Simulation summary

When hexagonal BNd3O9W (P6_3, no. 173) (evaluated at temperature T = 300 K) is calculated with r2SCAN meta-GGA, the phonon frequency at 50% of cumulative κ_lat (grain size 100 nm) is 54 cm^-1 and the phonon frequency at 90% of cumulative κ_lat (grain size 100 nm) is 176 cm^-1.

When monoclinic Ca2InMnO5 (P2_1, no. 4) (evaluated at temperature T = 300 K) is calculated with r2SCAN+U, the median phonon mean free path for heat conduction is 5.7 nm, the κ-weighted median phonon speed is 2.7 km/s and the thermal-conductivity-weighted median phonon lifetime is 2.1 ps.

We ran r2SCAN+rVV10 on orthorhombic Ba2GdInSe5 (Cmc2_1, no. 36) (evaluated at temperature T = 600 K) and found that its median group velocity of heat-carrying phonons along the direction of highest thermal conductivity is 1.3 km/s and its median heat-carrier lifetime in the most thermally conductive direction is 5.0 ps.

When orthorhombic AsCV3 (Cmcm, no. 63) is calculated with r2SCAN meta-GGA, the computed band gap is 0.00 eV.

We ran r2SCAN meta-GGA on LaPdIn2 (Cmcm) and found that its slope of ω(P) for the highest-energy phonon is 3.7 cm-1/GPa, its Gruneisen parameter of the highest phonon mode is 1.80, its minimum Grüneisen coefficient of vibrational modes with wavenumbers of at least 50 cm-1 is 1.5 and its K is 75 GPa.

When p-type transport in orthorhombic La3O7Ta (Cmmm, no. 65) is calculated with HSE06 with spin–orbit coupling, the S at carrier concentration 1e+18 cm⁻³ and T = 900 K is 830 μV K⁻¹, the S at carrier concentration 1e+19 cm⁻³ and T = 900 K is 631 μV K⁻¹, the S at carrier concentration 1e+20 cm⁻³ and T = 900 K is 433 μV K⁻¹ and the S at carrier concentration 1e+21 cm⁻³ and T = 900 K is 238 μV K⁻¹.

When mobile electrons in monoclinic AsIn3Se3 (Cm, no. 8) is calculated with HSE06 with spin–orbit coupling, the S at carrier concentration 1e+18 cm⁻³ and T = 900 K is -366 μV K⁻¹, the S at carrier concentration 1e+19 cm⁻³ and T = 900 K is -188 μV K⁻¹ and the S at carrier concentration 1e+20 cm⁻³ and T = 900 K is -68 μV K⁻¹.

We ran r2SCAN meta-GGA on BiScS3 (R3c) and found that its V/N is 24.0 Å³ per atom.

We ran r2SCAN+rVV10 on monoclinic Ni(SCN)2 (nickel thiocyanate) (C2/m, no. 12) and found that its mean on-site force constant Φii of Ni is 150 N/m, its mean on-site force constant Φii of C is 774 N/m, its mean on-site force constant Φii of N is 663 N/m and its mean on-site force constant Φii of S is 231 N/m.

When mobile electrons in tetragonal Ge2MgO7Sr2 (P-42_1m, no. 113) is calculated with r2SCAN with spin–orbit coupling, the S at carrier concentration 1e+18 cm⁻³ and T = 600 K is -474 μV K⁻¹, the S at carrier concentration 1e+19 cm⁻³ and T = 600 K is -279 μV K⁻¹ and the S at carrier concentration 1e+20 cm⁻³ and T = 600 K is -111 μV K⁻¹.

We ran r2SCAN meta-GGA on monoclinic GdO9Ta3 (C2/m, no. 12) and found that its rms vibrational amplitude of gadolinium along a single axis at T = 0 K is 0.032 Å, its rms vibrational amplitude of tantalum along a single axis at T = 0 K is 0.026 Å and its rms vibrational amplitude of oxygen along a single axis at T = 0 K is 0.054 Å.

When trigonal MnS4Zn3 (P3m1, no. 156) is calculated with r2SCAN and HSE06, the static dielectric constant ε0 is 8.1.